Simulation summary

Task: estimate the HSE06 hybrid DFT result for a nearest-neighbor Si_Y–Si_Y pair in cubic yttrium oxide in #206 (charge +1, spin 1/2, on the Y site with 6 O at a mean 2.28 Å and the Y site with 6 O at a mean 2.28 Å, about C1 symmetry, nucleus: Si with 4 O at 1.66 to 1.69 Å, part of the defect, 3.78 Å from the atom with the most spin) (remark: this charge is never the stable one; the isotropic part lacks core polarization).
Answer: ²⁹Si isotropic hyperfine coupling constant -23.2 MHz and b(²⁹Si) (A∥ = a + 2b) -0.75 MHz